Simulation summary

Q: What does r2SCAN ΔSCF on r2SCAN+rVV10 geometries give for a W atom (in F5W; bonded to 5 F, and to N and O of the surface) of reacted WF6 (split into F5H2NW (with NH2 from the slab, on Hf and O) and F (on Hf)) on aminated monoclinic HfO2(001) (bridging NH2: 3.8 nm⁻², bridging OH: 3.8 nm⁻²) (coverage = 0.95/nm2) (remark: not checked against measurements; the surface is metastable, as it has a lower form; other products may be lower; less sure for a transition metal in a compound)?
A: The initial-state part of the W 4f7/2 shift (relative to W bonded to 6 F in gaseous WF6) is -2.44 eV.